DFT results

crystal	space group	case	method	remark	result
Bi3RhBa	No. 107	-	DFT (PBE)	-	magnetic moment per atom 0.00 μB per atom
Cd2Cl5CN	No. 8	-	r²SCAN+rVV10	-	formation energy from the elements -0.55 eV atom⁻¹
CaN3Cl	No. 11	-	r2SCAN meta-GGA	-	volumetric mass density 2.57 g cm⁻³; ΔE vs. competing phases 100 meV per atom; energy of cohesion 4.49 eV atom⁻¹
Ba2NaO	No. 166	-	r²SCAN+rVV10	-	volumetric mass density 3.78 g cm⁻³; ΔE vs. competing phases 112 meV per atom; energy of cohesion 3.43 eV atom⁻¹; DOS at EF 0.65 per eV per atom
TlRhCs2H6	No. 225	-	HSE06 hybrid DFT	-	formation energy from the elements -0.24 eV atom⁻¹
TlSCN	No. 57	-	r²SCAN+rVV10	without LO-TO splitting	maximum zone-center phonon frequency (no LO-TO splitting) 2047 1/cm
TlLaO2	Fd-3m	-	r2SCAN meta-GGA	-	theoretical electronic band gap 2.02 eV
AgYS2	No. 14	-	r2SCAN meta-GGA	-	volumetric mass density 4.77 g cm⁻³; ΔE vs. competing phases 7 meV per atom
AgGe2P3	No. 9	-	r²SCAN+rVV10	-	formation energy from the elements 0.00 eV atom⁻¹
NH4Li2Be2F7	No. 62	-	r²SCAN+rVV10	-	magnetic moment per atom 0.00 μB per atom
CuSrTeF	No. 129	-	r²SCAN+rVV10 with independent particles and HSE06's gap, where absorption reaches 1 per μm	-	optical absorption edge taken at α = 1 μm⁻¹ 2.99 eV
ThCuSn	Imm2	-	r2SCAN meta-GGA	-	volumetric mass density 9.61 g cm⁻³; ΔE vs. competing phases 20 meV per atom; energy of cohesion 4.86 eV atom⁻¹; DOS at EF 0.59 per eV per atom
PdLiH	No. 123	-	linear response in r²SCAN	-	electron-phonon coupling constant λ 0.39
In7Ta4F24	P-1	-	r2SCAN meta-GGA	-	magnetic moment per atom 0.00 μB per atom
BeIrSi	No. 62	-	r2SCAN meta-GGA	-	58.4 nm reflectivity calculated with time-dependent DFT 28.7 %; 30.4 nm reflectivity calculated with time-dependent DFT 0.92 %; 1/α at 58.4 nm (TDDFT) 8.6 nm; 1/α at 30.4 nm (TDDFT) 22.2 nm
Ge2TeI2	No. 166	-	HSE06+D3	-	formation energy from the elements -0.20 eV atom⁻¹
Ga2ZnZr	No. 123	-	DFT (PBEsol)	-	phonon-limited resistivity along the most conductive direction at 300 K 8.90 uOhm cm; ratio of the largest to the smallest principal resistivity 1.60; electron-phonon resistivity at 77 K in the Ziman approximation 1.49 uOhm cm; phonon-limited (1/ρ)(dρ/dT) at T = 300 K 0.365 % per K; electron momentum relaxation time at 300 K (Drude model) 16.0 fs; DFT-PBEsol intraband plasma frequency 5.49 eV
ZrP2O6	No. 148	-	vdW-DF3-opt2	-	formation energy from the elements -2.67 eV atom⁻¹
HgRhSrH	No. 187	-	PBEsol, at 300 K with vibrations	-	atomic volume at 300 K with phonon contributions (PBEsol) 18.25 Å^3/atom
BaSrO2	R-3m	-	r2SCAN meta-GGA	-	conduction-band density of states effective mass 1.222 m_e; m*e along the lightest axis 0.512 m_e; heaviest principal electron mass 0.558 m_e; vertical energy gap from the conduction band edge to the next band up 3.40 eV; valence-band DOS effective mass 6.764 m_e; effective hole mass mh* along the direction of smallest mass 1.899 m_e
Sr3Au2O6	Amm2	-	HSE06 hybrid DFT	-	theoretical smallest direct gap 3.46 eV
La4Ge2TeI2	P-3m1	temperature: 300	Boltzmann equation in PET-MAD, on a structure that the potential relaxed and DFT didn't	-	coherence fraction κC/κL at 300 K (MLIP, BTE) 2 %; 4ph share of the total scattering rate of heat-carrying phonons at 300 K (phonon BTE with an ML potential) 11 %; phonon mean free path at 50% cumulative lattice thermal conductivity at 300 K (BTE, machine-learning potential) 25.8 nm
WBiK5O4	No. 4	-	r2SCAN meta-GGA	-	theoretical smallest direct gap 1.00 eV
MgAlSi	Pnma	-	r2SCAN meta-GGA	-	magnetic moment per atom 0.00 μB per atom
rock-salt YS	Fm-3m	element: Y, at: L	PBEsol, harmonic	-	lowest non-acoustic phonon frequency at Γ using the PBEsol functional (negative values denote imaginary modes) 299 1/cm; highest Γ-point phonon frequency without LO-TO splitting (PBEsol) 299 1/cm; lowest cell-doubling zone-boundary phonon frequency from PBEsol (imaginary frequencies given as negative) 97 1/cm; largest imaginary phonon frequency from PBEsol (shown as negative, 0 if none) 0 1/cm; PBEsol highest phonon frequency ω_max 299 1/cm; PBEsol mean phonon frequency ⟨ω⟩ 201 1/cm
K3SbO3	No. 198	-	r²SCAN, static, by perturbation theory	-	powder average of the second-order non-linear coefficient d at zero frequency 0.04 pm/V; maximum co-polarised NLO coefficient d in the static limit 0.05 pm/V
RbBiHf2O6	R3	-	HSE06 hybrid DFT	-	theoretical smallest direct gap 5.15 eV
PtIrB	No. 164	-	r2SCAN meta-GGA	-	magnetic moment per atom 0.00 μB per atom
L12 Sn3La	-	-	r2SCAN meta-GGA	-	frequency of the highest optical mode at q = 0 neglecting LO–TO splitting 141 1/cm; lowest optic-mode frequency ω_opt,min 44 1/cm; phonon ω_rms 88 1/cm
RbSnAs	P63mc	-	HSE06 hybrid DFT	-	theoretical smallest direct gap 0.92 eV
ZrPbCl2	No. 187	-	optB86b-vdW	-	average volume per atom 26.1 Å^3/atom
AgBTe2	I-42d	-	HSE06 hybrid DFT	-	theoretical electronic band gap 1.82 eV